{"formula": "ordered Hf0.5Zr0.5O2", "sg": "Pc, #7", "case": "Sr_Hf–C_O pair, polar orthorhombic phase, alternating Hf and Zr (001) planes, 0 charge state, 3-fold coordinated O site, C1 symmetry", "xc": "r2SCAN", "remark": "the structure may be metastable in r2SCAN", "average distance between the defect C atom and 2 neighboring O atoms [Å]": 1.502, "total spin magnetic moment [Bohr magnetons]": 0}